| Formula | System | Functional | Remark | Energy difference between substitutional H and the most stable state of H there [eV] | ΔE(H_i) relative to the most stable H state there [eV] |
|---|---|---|---|---|---|
| H diffusion along the coincidence interface of Cu(111) with β-Si3N4(0001) | coincidence-site match of 9:1 surface cells, θ = 0°, Si3N4 strain -0.3%, -0.3% | RPBE | the same calculation in r2SCAN missed its lab check; an idealized interface | 0.42 | 0.00 |